[RPBE//r2SCAN+rVV10] Br-terminated Si(100)-(2×1), one Br per dimer atom, etch step (*Si)2(*SiBr)SiBr + F(g) → (*Si)2SiBrF + *SiBr• (F• breaking the Si-Si dimer bond), 1.18 nm² surface cell (remark: not checked against measurements; other bonds change too): reaction energy with the separated reactants as the zero of energy = -2.55 eV
[RPBE//r2SCAN+rVV10] bare 4H-SiC(112̄0) surface, etch step F2(g) → F (on 1 C) + F (on 1 Si) (F2 breaking its F-F bond), 1.07 nm² surface cell (remark: not checked against measurements): reaction energy with the separated reactants as the zero of energy = -6.08 eV
[rev-vdW-DF2] dissociation of SiH₂N(C(CH₃)(NCH₃))(CH₃)* into Me-amd* and SiH₂* on Co(0001), Me-amd: N,N'-dimethylacetamidinate (remark: not checked against measurements): energy of reaction with all species adsorbed separately = 0.01 eV
[optB88-vdW//rev-vdW-DF2] SiN(CH₃)₂* + H* → HN(CH₃)₂* + Si* on Si-terminated HfSi(210) (axes b < c < a) (remark: not checked against measurements): energy of reaction with all species adsorbed separately = -0.04 eV
[r2SCAN+rVV10//rev-vdW-DF2] the reaction cyclo[CH(SiI2)CHCHCHCH]* → (Cp)* + SiI2* on Si/Ti-terminated C54-TiSi2(131) (axes a < b < c) (remark: not checked against measurements): energy of reaction with all species adsorbed separately = -0.67 eV
[r2SCAN+rVV10//rev-vdW-DF2] SiH₃CH₃* → SiH₂CH₃* + H* over Si-terminated CoSi₂(111) in the presence of 5.4 CH₃ per nm², surface cell area 1.12 nm² (remark: not checked against measurements; the surface itself rearranges): energy of reaction with all species adsorbed separately = -1.03 eV
[r2SCAN+rVV10] hydroxylated monoclinic HfO₂(1̄11) surface bearing 2.3 terminal OH and 2.3 bridging OH per nm², reaction O-H* + SiH3Cl → O-SiH3* + HCl (first ligand exchange), 1.31 nm² supercell (remark: not checked against measurements; other bonds change too): ΔE_rxn (separated reactants → separated products) = -0.18 eV, reaction energy ΔE_r before product desorption, referenced to the separated reactants = -0.83 eV, ΔE for desorption of the volatile product = 0.65 eV
[r2SCAN+rVV10//rev-vdW-DF2] loss of one Cl atom from adsorbed AlCl₂I to the surface, forming AlClI* and Cl*, on Al-terminated Ni₂Al₃(101̄1) (remark: this method puts whole depositions too far uphill): energy of reaction with all species adsorbed separately = 0.13 eV
[rev-vdW-DF2] dissociation of Ni(CH₃CH(CH₃)NC(CH₃)NC(CH₃)CH₃)* into Ni* and CH₃CH(CH₃)NC(CH₃)NC(CH₃)CH₃* on Al-terminated NiAl(100) (remark: this method puts whole depositions too far uphill): energy of reaction with all species adsorbed separately = -0.26 eV
[r2SCAN+rVV10//rev-vdW-DF2] reaction SiF₂* → SiF* + F* on Si-terminated ZrSi₂(021) (axes c < a < b) (remark: not checked against measurements): energy of reaction with all species adsorbed separately = -0.24 eV
[RPBE//rev-vdW-DF2] reaction CH₃C(O)₂CHC(CH₂)O* + O* → CH₃C(O)₂CHC(CH)O* + OH* on the Ir(100) surface (remark: not checked against measurements): energy of reaction with all species adsorbed separately = -0.09 eV
[optB88-vdW//rev-vdW-DF2] reaction Hf(CH2)(CH3)Cp2* → Hf(CH3)Cp2* + CH2* on Hf/N-terminated HfN(100) (remark: this method puts whole depositions too far uphill): energy of reaction with all species adsorbed separately = 0.37 eV